DFT results

[r2SCAN ΔSCF on r2SCAN+rVV10 geometries] clean (-111)-oriented monoclinic HfO₂ surface, surface Hf atom (bonded to 6 O, and to N of the adsorbate; 0.8 Å below the adsorbate-free surface's top heavy atom; one of 2 alike) beside intact adsorbed ZrCp(NMe2)3, coverage 0.76 per nm² (remark: its lab check passed, but had no case like this; its calibration, in a metal, may not carry over; less sure for a transition metal in a compound): Hf 4f7/2 BE (vs. E_vac of the adsorbate-free surface, one-point calibration to experiment) = 21.34 eV